- EuAl3(BO3)4 (C2), (001) surface, ending in O over O and B, from the bulk band edges: HSE ionization energy 8.06 eV
- (010)-oriented Ca₃Bi₂O surface (Cmcm, no. 63), Ca termination above Bi: r2SCAN+rVV10 work function 2.84 eV
- tetragonal BaTiO₃ (P4mm, no. 99), neutral vacant oxygen site (VO), 1b position, fractional coordinates (0.5, 0.5, 0.04), oxygen-rich conditions: r²SCAN defect formation energy 5.17 eV
- BiScS3 (P21/m), interstitial Bi: r2SCAN+rVV10 with HSE06 band edges (remark: further charges may be stable) transition level above valence band (+3/+2) 1.68 eV, transition level below conduction band (+3/+2) 0.13 eV, transition level above valence band (+2/+1) 1.76 eV, transition level below conduction band (+2/+1) 0.06 eV, transition level above valence band (+1/0) 1.80 eV, transition level below conduction band (+1/0) 0.01 eV
- alpha-quartz GeO₂, yttrium-hafnium pair (YGe–HfGe): PBE0 (remark: Hf_Ge–Y_Ge(-1) is lower with its parts further apart; Y_Ge can rearrange into a lower defect) binding energy (positive if they attract) (Hf_Ge(0) + Y_Ge(-1) → Hf_Ge–Y_Ge(-1)) -0.23 eV
- PbGaO(BO3) (Pnma), (100) surface, ending in O (out of 3 O) over B, 2 O (out of 3 O) and O: r²SCAN outer atoms move out from slab middle (O) -0.79 Å
- VMn2NiP2 (Pmc21), (001) surface, ending in V over Mn: r²SCAN work function 3.36 eV
- NiC2O4 (P21/c), (011) surface, ending in O over O and C, from the bulk band edges: HSE electron affinity 4.01 eV